Task: estimate the HSE06 result for cubic Ca1 Zn1 (Pm3̄m) (remark: doubtful: it includes the strain energy of another functional's geometry).
Answer: energy relative to the Cmcm phase 15.44 meV/atom

Q: What does LDA (VWN) give for NTe (Cmcm) (started as P21/c) (remark: doubtful: it includes the strain energy of another functional's geometry)?
A: The energy relative to the Cmcm phase is -1.83 meV/atom.